ωB97M-V/SMD//B3LYP-D4 predicts that HF-mediated Al–P bond scission in the AlP model cluster Al(OH)2(H2O)-PH2 in water (with 3 extra explicit water molecules and 1 M etchant, route where the new group first attaches to the metal) (remark: this method missed its lab check; no saddle was found, so a constrained structure stands in for it; includes the metal's uptake of water; the metal may hold too few waters) has an electronic energy of the third transition state (Al–P bond breaking) with respect to the separated reactants of -145.6 kJ/mol.